1. B2 RuAl (Pm-3m), vanadium (V, which isn't a vacancy) on Ru's site: RPBE (remark: not checked against measurements) V_rel 2.3 Å^3, formation energy sensitivity to equibiaxial tensile strain in the (001) plane, ∂E_form/∂ε -29 meV/%, strain derivative of the defect formation energy under uniaxial tension along [100] -10 meV/%
2. beta-SiC, defect pair of C-site O and a C-on-Si antisite defect, ground-state configuration in each charge state: DD-r2SCAN (remark: not checked against measurements) charge-state +1 relaxation volume, Fermi level pinned to the valence band edge -8.2 Å^3, relaxation volume of the defect with charge +1, electron chemical potential at the CBM -8.5 Å^3, biaxial strain coefficient of the formation energy ((001) plane, tensile strain positive) in charge state +1, Fermi energy at the valence-band maximum 161 meV/%, strain derivative of the defect formation energy for uniaxial stress along [110] (tensile strain positive), charge state +1, EF at the VBM, minimum over defect orientations -4 meV/%, max ∂E_form/∂ε for [110] uniaxial stress, tension positive, maximum taken over orientations, charge state q = +1, εF = VBM 175 meV/%
3. sapphire (Al2O3), Al-site P, ground-state configuration in each charge state: HSE06 (remark: not checked against measurements) charge-state +2 relaxation volume, Fermi level pinned to the valence band edge -2.0 Å^3, relaxation volume of the defect with charge +2, electron chemical potential at the CBM 14.4 Å^3, biaxial strain coefficient of the formation energy ((001) plane, tensile strain positive) in charge state +2, Fermi energy at the valence-band maximum 228 meV/%, strain derivative of the defect formation energy under uniaxial tension along [100], charge state +2, Fermi level at the VBM 80 meV/%
4. Si, substitutional Ta atom, ground-state configuration in each charge state: DD-r2SCAN relaxation volume of the defect with charge 0 10.2 Å^3, lower bound over defect orientations of the formation energy change per unit tensile biaxial strain in the (001) plane, defect charge 0 -99 meV/%, biaxial strain coefficient of the defect formation energy ((001) plane, tensile positive), highest value over all orientations, charge state 0 -41 meV/%, strain derivative of the defect formation energy for uniaxial stress along [110] (tensile strain positive), charge state 0, minimum over defect orientations -46 meV/%, strain derivative of the defect formation energy for uniaxial stress along [110] (tensile strain positive), charge state 0, maximum over defect orientations -19 meV/%
5. Al2La (Fd-3m), interstitial La, in an open site, not as a dumbbell, lowest such form found: r²SCAN relaxation volume V_rel calculated with a supercell of 96 lattice sites 52.6 Å^3, net atomic charge of interstitial La from Bader analysis 0.00 e
6. W (Im-3m), vacancy of W: GGA-PBEsol (remark: this method missed its lab check) V_rel -5.7 Å^3, formation energy sensitivity to equibiaxial tensile strain in the (110) plane, ∂E_form/∂ε 135 meV/%, strain derivative of the defect formation energy under uniaxial tension along [100] 52 meV/%
7. InGaZnO4 (P2/m, #10), defect pair of Zn-site Li and O-site F, cation-ordered supercell, global-minimum configuration found per charge state: HSEsol (remark: not checked against measurements) charge-state +2 relaxation volume, Fermi level pinned to the valence band edge 5.7 Å^3, relaxation volume of the defect with charge +2, electron chemical potential at the CBM 13.0 Å^3
8. hafnon (HfSiO4), Si monovacancy, ground-state configuration in each charge state: DD-r2SCAN (remark: the same atoms are lower as another defect; not checked against measurements) relaxation volume of the defect with charge 0 4.0 Å^3
9. OsAl (Pm-3m), Cl on Al's site: r²SCAN relaxation volume V_rel calculated with a supercell of 216 lattice sites 3.5 Å^3, shortest defect–Os distance 2.33 Å, off-center displacement of the Cl defect atom 0.46 Å, Bader net charge of the chlorine atom forming the defect -0.50 e
10. wurtzite AlN (P63mc), Mo on Al's site, in its lowest form at each charge: HSE06 (remark: not checked against measurements) charge-state -1 relaxation volume, Fermi level pinned to the valence band edge 9.2 Å^3, relaxation volume of the defect with charge -1, electron chemical potential at the CBM 2.2 Å^3, biaxial strain coefficient of the formation energy ((001) plane, tensile strain positive) in charge state -1, Fermi energy at the valence-band maximum -335 meV/%, strain derivative of the defect formation energy for uniaxial stress along [100] (tensile strain positive), charge state -1, EF at the VBM, minimum over defect orientations -131 meV/%, max ∂E_form/∂ε for [100] uniaxial stress, tension positive, maximum taken over orientations, charge state q = -1, εF = VBM -113 meV/%
11. cubic Y2O3 (Ia-3, #206), Y-site Zn, ground-state configuration in each charge state: r²SCAN (remark: not checked against measurements) charge-state -1 relaxation volume, Fermi level pinned to the valence band edge -5.8 Å^3, relaxation volume of the defect with charge -1, electron chemical potential at the CBM -10.1 Å^3, biaxial strain coefficient of the formation energy ((001) plane, tensile strain positive) in charge state -1, Fermi energy at the valence-band maximum 53 meV/%, strain derivative of the defect formation energy for uniaxial stress along [110] (tensile strain positive), charge state -1, EF at the VBM, minimum over defect orientations 5 meV/%, max ∂E_form/∂ε for [110] uniaxial stress, tension positive, maximum taken over orientations, charge state q = -1, εF = VBM 37 meV/%
12. ZnO, defect pair of an O monovacancy and O-site N, in the lowest-energy configuration along its migration path: HSE06 (remark: a rival form or path lies close; not checked against measurements) charge-state +1 relaxation volume, Fermi level pinned to the valence band edge 12.6 Å^3, relaxation volume of the defect with charge +1, electron chemical potential at the CBM 15.2 Å^3
13. Ge, defect pair of a substitutional P atom and a substitutional B atom, ground-state configuration in each charge state: HSE06 relaxation volume of the defect with charge 0 -28.6 Å^3, dE_f/dε for biaxial strain in the (001) plane, tension positive, q = 0 168 meV/%, strain derivative of the defect formation energy for uniaxial stress along [110] (tensile strain positive), charge state 0, minimum over defect orientations 80 meV/%, strain derivative of the defect formation energy for uniaxial stress along [110] (tensile strain positive), charge state 0, maximum over defect orientations 85 meV/%
14. BN (F-43m), interstitial Co, in the lowest form on its migration path: GGA-PBEsol (remark: a rival form or path lies close; not checked against measurements) relaxation volume of the defect with charge 0 15.9 Å^3
15. Mo, defect pair of a vacancy and a substitutional Ti atom, in the lowest-energy configuration along its migration path: GGA-PBEsol (remark: a rival form or path lies close; this method missed its lab check) V_rel -6.1 Å^3
16. rock-salt ZrN (Fm-3m), Cr on Zr's site: GGA-PBEsol (remark: not checked against measurements) V_rel -5.5 Å^3, solute local moment 2.1 Bohr magnetons, ΔM_tot (defective minus pristine cell) 1.9 Bohr magnetons, formation energy sensitivity to equibiaxial tensile strain in the (001) plane, ∂E_form/∂ε 148 meV/%, strain derivative of the defect formation energy under uniaxial tension along [100] 62 meV/%
17. β-Ga2O3 (C2/m, #12), defect pair of Ga-site Li and O-site C, ground-state configuration in each charge state: HSE06 (remark: not checked against measurements) charge-state +2 relaxation volume, Fermi level pinned to the valence band edge 10.3 Å^3, relaxation volume of the defect with charge +2, electron chemical potential at the CBM 25.2 Å^3, biaxial strain coefficient of the formation energy ((001) plane, tensile strain positive) in charge state +2, Fermi energy at the valence-band maximum -36 meV/%, strain derivative of the defect formation energy under uniaxial tension along [100], charge state +2, Fermi level at the VBM 62 meV/%
18. hcp Co (P63/mmc), Pt on Co's site: RPBE (remark: this method missed its lab check) V_rel 6.1 Å^3, formation energy sensitivity to equibiaxial tensile strain in the (001) plane, ∂E_form/∂ε -118 meV/%, strain derivative of the defect formation energy under uniaxial tension along [100] -33 meV/%
19. monoclinic HfO2 (P21/c), interstitial Ir, in its lowest form at each charge: HSE06 (remark: not checked against measurements) charge-state -1 relaxation volume, Fermi level pinned to the valence band edge 10.3 Å^3, relaxation volume of the defect with charge -1, electron chemical potential at the CBM 10.2 Å^3, biaxial strain coefficient of the formation energy ((001) plane, tensile strain positive) in charge state -1, Fermi energy at the valence-band maximum -243 meV/%, strain derivative of the defect formation energy under uniaxial tension along [100], charge state -1, Fermi level at the VBM -70 meV/%
20. argutite (GeO2), Al in an interstitial position, in the lowest-energy configuration along its migration path: HSE06 (remark: not checked against measurements) charge-state +3 relaxation volume, Fermi level pinned to the valence band edge 16.4 Å^3, relaxation volume of the defect with charge +3, electron chemical potential at the CBM 41.8 Å^3
21. monoclinic ZrO2 (P21/c), interstitial O, in its lowest form at each charge: DD-r2SCAN (remark: not checked against measurements) charge-state -2 relaxation volume, Fermi level pinned to the valence band edge 3.2 Å^3, relaxation volume of the defect with charge -2, electron chemical potential at the CBM 2.6 Å^3, biaxial strain coefficient of the formation energy ((001) plane, tensile strain positive) in charge state -2, Fermi energy at the valence-band maximum 28 meV/%, strain derivative of the defect formation energy under uniaxial tension along [100], charge state -2, Fermi level at the VBM -13 meV/%
22. zinc-blende Si0.5Ge0.5, vanadium in an interstitial position, ordered alloy, lowest-energy configuration for each charge state: r²SCAN (remark: the spin is unsure; not checked against measurements) charge-state +1 relaxation volume, Fermi level pinned to the valence band edge 9.2 Å^3, relaxation volume of the defect with charge +1, electron chemical potential at the CBM 6.4 Å^3, (dE_f/dε_∥)_min over orientations, (001) biaxial strain, tension positive, q = +1, EF = E_VBM -63 meV/%, maximum dE_f/dε over defect orientations for biaxial tensile strain in the (001) plane, q = +1, EF at the VBM -63 meV/%, strain derivative of the defect formation energy for uniaxial stress along [110] (tensile strain positive), charge state +1, EF at the VBM, minimum over defect orientations -31 meV/%, max ∂E_form/∂ε for [110] uniaxial stress, tension positive, maximum taken over orientations, charge state q = +1, εF = VBM -31 meV/%
23. hexagonal La2O3 (P-3m1), N on O's site next to a vacancy of O, in the lowest form on its migration path: DD-r2SCAN (remark: a rival form or path lies close; not checked against measurements) charge-state -1 relaxation volume, Fermi level pinned to the valence band edge 10.2 Å^3, relaxation volume of the defect with charge -1, electron chemical potential at the CBM 9.7 Å^3
24. β-Si3N4 (P63/m), vacancy of N next to a vacancy of Si, in its lowest form at each charge: r²SCAN (remark: not checked against measurements) relaxation volume of the defect with charge 0 5.7 Å^3
25. cubic diamond (C), defect pair of a vacancy and a substitutional N atom, ground-state configuration in each charge state: HSEsol charge-state -1 relaxation volume, Fermi level pinned to the valence band edge -0.2 Å^3, relaxation volume of the defect with charge -1, electron chemical potential at the CBM -1.0 Å^3, biaxial strain coefficient of the formation energy ((001) plane, tensile strain positive) in charge state -1, Fermi energy at the valence-band maximum 8 meV/%, strain derivative of the defect formation energy for uniaxial stress along [110] (tensile strain positive), charge state -1, EF at the VBM, minimum over defect orientations -39 meV/%, max ∂E_form/∂ε for [110] uniaxial stress, tension positive, maximum taken over orientations, charge state q = -1, εF = VBM 47 meV/%
26. α-quartz SiO2, defect pair of a Si monovacancy and O-site F, ground-state configuration in each charge state: r²SCAN (remark: depends on the cell's size; not checked against measurements) charge-state -1 relaxation volume, Fermi level pinned to the valence band edge -1.0 Å^3, relaxation volume of the defect with charge -1, electron chemical potential at the CBM -15.9 Å^3, biaxial strain coefficient of the formation energy ((001) plane, tensile strain positive) in charge state -1, Fermi energy at the valence-band maximum -75 meV/%, strain derivative of the defect formation energy for uniaxial stress along [100] (tensile strain positive), charge state -1, EF at the VBM, minimum over defect orientations -46 meV/%, max ∂E_form/∂ε for [100] uniaxial stress, tension positive, maximum taken over orientations, charge state q = -1, εF = VBM -9 meV/%
27. CuAu-I ordered In0.5Ga0.5As (P-4m2, #115), defect pair of H in an interstitial position and a Ga monovacancy, ordered alloy, lowest-energy configuration for each charge state: r²SCAN (remark: not checked against measurements) relaxation volume of the defect with charge 0 -5.8 Å^3, dE_f/dε for biaxial strain in the (001) plane, tension positive, q = 0 10 meV/%, formation energy change per unit tensile strain under uniaxial stress along [100] (tetragonal axes), lowest value over orientations, q = 0 -13 meV/%, strain coefficient of the formation energy (tension positive) for uniaxial loading along [100] of the tetragonal cell with free lateral relaxation, most positive over orientations, charge 0 23 meV/%
28. TiSi2 (Fddd, #70), Si-site S, cell axes in order of increasing length a, b, c: r²SCAN relaxation volume V_rel calculated with a supercell of 192 lattice sites -0.7 Å^3, shortest defect–Ti distance 2.48 Å, Bader net charge of the sulfur atom forming the defect -1.15 e
29. hcp Ru (P63/mmc), Ag on Ru's site: GGA-PBEsol (remark: this method missed its lab check) V_rel 2.7 Å^3, formation energy sensitivity to equibiaxial tensile strain in the (001) plane, ∂E_form/∂ε -63 meV/%, strain derivative of the defect formation energy under uniaxial tension along [100] -23 meV/%
30. Ir, substitutional Sn atom: GGA-PBEsol (remark: this method missed its lab check) V_rel 4.8 Å^3, formation energy sensitivity to equibiaxial tensile strain in the (111) plane, ∂E_form/∂ε -171 meV/%, strain derivative of the defect formation energy under uniaxial tension along [100] -50 meV/%
31. cubic BAs, As-site C, ground-state configuration in each charge state: HSE06 (remark: not checked against measurements) charge-state -1 relaxation volume, Fermi level pinned to the valence band edge -17.0 Å^3, relaxation volume of the defect with charge -1, electron chemical potential at the CBM -15.9 Å^3, biaxial strain coefficient of the formation energy ((001) plane, tensile strain positive) in charge state -1, Fermi energy at the valence-band maximum 235 meV/%, strain derivative of the defect formation energy under uniaxial tension along [110], charge state -1, Fermi level at the VBM 116 meV/%
32. MgO, defect pair of a Mg monovacancy and Mg-site Na, ground-state configuration in each charge state: r²SCAN (remark: not checked against measurements) relaxation volume of the defect with charge 0 5.7 Å^3